Within DFT (PBE), Al2C2Fe3Mo3 (space group P-4m2, tetragonal) (at a pressure of 8 GPa) is found to have a unit-cell parameter a of 3.954 Å, a lattice parameter c of 7.824 Å, a density ρ of 7.242 g/cm³, an average nearest-neighbor distance ⟨dNN⟩ of 2.102 Å, a minimum first-shell coordination distance d_min of Mo of 1.977 Å and a maximum first-shell Mo–neighbour separation r_max of 2.049 Å.